First-principles data

Q: What does GGA-PBEsol give for IrSi2 (Fm-3m)?
A: The lowest q = 0 optical phonon frequency ν_opt (minus sign if imaginary) is 268.1 cm^-1.

Q: What does GGA-PBE give for ZnSnN2 (R3m)?
A: The lowest q = 0 optical phonon frequency ν_opt (minus sign if imaginary) is 92.60 cm^-1.

Task: estimate the PET-OMat-S+D3(BJ) (machine-learned potential) result for hexagonal In2ZnS4 (P63mc) (-3% strain applied along the [1-100] axis).
Answer: lowest q = 0 optical phonon frequency ν_opt (minus sign if imaginary) 12.41 cm^-1

Task: estimate the MACE-MPA-0 (machine-learned potential) result for CuMn5Se6 (R-3) (remark: not the ground state).
Answer: lowest q = 0 optical phonon frequency ν_opt (minus sign if imaginary) 36.22 cm^-1

Task: estimate the PBE+D3 result for Zn2HgMgTe4 (P-4m2) (-2.25% strain applied along the [100] axis).
Answer: lowest q = 0 optical phonon frequency ν_opt (minus sign if imaginary) 10.64 cm^-1

Task: estimate the GGA-PBEsol result for Al3LuO6 (R3).
Answer: lowest q = 0 optical phonon frequency ν_opt (minus sign if imaginary) 154.1 cm^-1, ⟨ε∞⟩ 3.717, n_avg (long-wavelength limit, mean over directions) 1.928 and Δn (ne − no) -0.036

Q: What does MACE-MPA-0 (machine-learned potential) give for Zn6SnO7 (Imm2)?
A: The lowest q = 0 optical phonon frequency ν_opt (minus sign if imaginary) is 41.57 cm^-1.

Task: estimate the SevenNet-0 (machine-learned potential) result for rock-salt ScSb (Fm-3m) (+2% uniaxial deformation along [001], cell otherwise fixed).
Answer: lowest q = 0 optical phonon frequency ν_opt (minus sign if imaginary) 118.5 cm^-1

Q: What does SevenNet-l3i5 (machine-learned potential) give for In4P2AsBi (R3m)?
A: The lowest q = 0 optical phonon frequency ν_opt (minus sign if imaginary) is 26.23 cm^-1.

Q: What does CHGNet 0.3.0 (machine-learned potential) give for C (Fd-3m) (under biaxial strain of -1% in the (001) plane)?
A: The lowest q = 0 optical phonon frequency ν_opt (minus sign if imaginary) is 1017 cm^-1.

Task: estimate the PET-OMAD-S (machine-learned potential) result for AlYIn2N4 (Pm).
Answer: lowest q = 0 optical phonon frequency ν_opt (minus sign if imaginary) 83.97 cm^-1

Task: estimate the PET-OMat-S (machine-learned potential) result for BiAlPd2Mn4 (Cm) (remark: not the ground state).
Answer: lowest q = 0 optical phonon frequency ν_opt (minus sign if imaginary) 63.80 cm^-1

Task: estimate the GGA-PBEsol result for HgCdSTe (P3m1) (under biaxial strain of -1% in the (0001) plane).
Answer: lowest q = 0 optical phonon frequency ν_opt (minus sign if imaginary) 19.77 cm^-1

Task: estimate the GGA-PBEsol result for Al2PAs (R3m).
Answer: lowest q = 0 optical phonon frequency ν_opt (minus sign if imaginary) 85.22 cm^-1, ⟨ε∞⟩ 8.899, n_avg (long-wavelength limit, mean over directions) 2.983 and Δn (ne − no) 0.000

Q: What does PET-OMat-S (machine-learned potential) give for MgCuS2 (P-4m2)?
A: The lowest q = 0 optical phonon frequency ν_opt (minus sign if imaginary) is 99.79 cm^-1.

Q: What does PET-MAD-S 1.6 (machine-learned potential) give for Y2Sc3N5 (C2/m)?
A: The lowest q = 0 optical phonon frequency ν_opt (minus sign if imaginary) is 148.8 cm^-1.

Q: What does r²SCAN give for spinel Al2MgS4?
A: The lowest q = 0 optical phonon frequency ν_opt (minus sign if imaginary) is 140.0 cm^-1.

Q: What does PET-OMat-S (machine-learned potential) give for GeSi3 (C2/m) (at p = 3 GPa)?
A: The lowest q = 0 optical phonon frequency ν_opt (minus sign if imaginary) is 87.33 cm^-1.

Task: estimate the PET-OMat-S (machine-learned potential) result for Al4CuIr (Cmmm).
Answer: lowest q = 0 optical phonon frequency ν_opt (minus sign if imaginary) -147.0 cm^-1

Q: What does SevenNet-l3i5 (machine-learned potential) give for AlGa2N3 (P-3m1) (at p = 3 GPa)?
A: The lowest q = 0 optical phonon frequency ν_opt (minus sign if imaginary) is 97.37 cm^-1.

Q: What does MACE-MPA-0+D3(BJ) (machine-learned potential) give for LuGaO3 (R3c)?
A: The lowest q = 0 optical phonon frequency ν_opt (minus sign if imaginary) is 125.0 cm^-1.

Task: estimate the GGA-PBEsol result for AlGaAs2 (P-4m2) ((001) biaxial strain, ε∥ = -4.5%, ε⊥ = 0).
Answer: lowest q = 0 optical phonon frequency ν_opt (minus sign if imaginary) 58.54 cm^-1

Q: What does PET-OMAD-S (machine-learned potential) give for InPdAu (F-43m)?
A: The lowest q = 0 optical phonon frequency ν_opt (minus sign if imaginary) is 115.3 cm^-1.

Task: estimate the PET-OMat-S (machine-learned potential) result for CuInPI (I212121).
Answer: lowest q = 0 optical phonon frequency ν_opt (minus sign if imaginary) 49.37 cm^-1